## trigonal C3HfMoSi (P3m1, no. 156)
PET-OMat-S (machine-learned potential) results
lowest Γ-point phonon frequency excluding acoustic modes (imaginary reported as negative): 45.40 cm^-1

## monoclinic Ag4CuIn3 (P2/m, no. 10)
PET-OMat-S (machine-learned potential) results
lowest Γ-point phonon frequency excluding acoustic modes (imaginary reported as negative): -34.87 cm^-1

## tetragonal MgPb4Se4Te (I4mm, no. 107)
PET-OMat-S (machine-learned potential) results
lowest Γ-point phonon frequency excluding acoustic modes (imaginary reported as negative): -117.9 cm^-1

## orthorhombic La2MgSn2Zn (Immm, no. 71)
DFT (PBEsol) results
lowest Γ-point phonon frequency excluding acoustic modes (imaginary reported as negative): 39.35 cm^-1

## trigonal B2GaInN4 (P3m1, no. 156)
DFT (PBEsol) results
lowest Γ-point phonon frequency excluding acoustic modes (imaginary reported as negative): 68.92 cm^-1
strong-absorption edge at α = 10 × 10⁴ cm⁻¹: 3.002 eV
589 nm reflectivity: 20.30 %
optical constant n at 589 nm: 2.622
extinction coefficient κ (λ = 589 nm): 0.204
optical constant n at 193 nm: 2.723

## tetragonal Al7Co5Cu2 (P4/mmm, no. 123)
MACE-MPA-0 (machine-learned potential) results
lowest Γ-point phonon frequency excluding acoustic modes (imaginary reported as negative): 66.88 cm^-1

## CoAg3 (Pm-3m)
AM05 results
lowest Γ-point phonon frequency excluding acoustic modes (imaginary reported as negative): 116.3 cm^-1

## LuScSi2 (Amm2)
PET-OMat-S (machine-learned potential) results
lowest Γ-point phonon frequency excluding acoustic modes (imaginary reported as negative): 150.0 cm^-1

## tetragonal Hg4S2SeTe (I-42m, no. 121)
PET-MAD-S 1.6 (machine-learned potential) results
lowest Γ-point phonon frequency excluding acoustic modes (imaginary reported as negative): 25.79 cm^-1

## Pd2S3 (R-3m)
rVV10 results
lowest Γ-point phonon frequency excluding acoustic modes (imaginary reported as negative): 78.03 cm^-1

## monoclinic C6H8O2 (C2/c, no. 15), external pressure of 2 GPa
r²SCAN+D3(BJ) results
lowest Γ-point phonon frequency excluding acoustic modes (imaginary reported as negative): 54.24 cm^-1

## rhombohedral HgSe2Te2Zn3 (R3m, no. 160)
MACE-MPA-0 (machine-learned potential) results
lowest Γ-point phonon frequency excluding acoustic modes (imaginary reported as negative): 25.10 cm^-1

## orthorhombic Au4MgTi (Cmmm, no. 65)
HSE06 hybrid DFT results
lowest Γ-point phonon frequency excluding acoustic modes (imaginary reported as negative): 34.20 cm^-1

## CaPbSeS (P4mm)
r2SCAN meta-GGA results
lowest Γ-point phonon frequency excluding acoustic modes (imaginary reported as negative): 34.19 cm^-1

## tetragonal CuIn8Ni2Pd (P422, no. 89)
DFT (PBEsol) results
lowest Γ-point phonon frequency excluding acoustic modes (imaginary reported as negative): 65.83 cm^-1

## rhombohedral HfMo2N5Ti2 (R-3m, no. 166)
PET-OMat-S (machine-learned potential) results
lowest Γ-point phonon frequency excluding acoustic modes (imaginary reported as negative): 65.10 cm^-1